clean Si(001)-2×1, band of the Si-Si stretch of SiH2 bonded to Cl and Si (mixed with the motion of the slab's own bonds; one mode per cell) at the reacting site after the step SiH3Cl(g) → SiH2Cl* + H* (at the two atoms of one dimer (bare Si and bare Si)), 2.4 nm² cell by rev-vdW-DF2 (remark: the product may have lower forms) → harmonic normal-mode frequency 442 cm^-1
α-cristobalite SiO2(101) with 4.9 single silanols per nm², band of the rock of CH3 bonded to N (mixed with the antisymmetric deformation of CH3 bonded to N; N-C stretch of CH3 bonded to N; the highest in wavenumber of 3 such; one mode per cell) at the reacting site after the step O-Hf(C5H5)(NMe2)2* → O-HfH(C5H5)(NMe2)* + MeN=CH2 (earlier: HfCp(NMe2)3 binds at O-H and loses NMe2 as HNMe2), 1.6 nm² cell by r2SCAN+rVV10 (remark: such values missed their lab check in r2SCAN+rVV10; the product may have lower forms) → harmonic normal-mode frequency 1286 cm^-1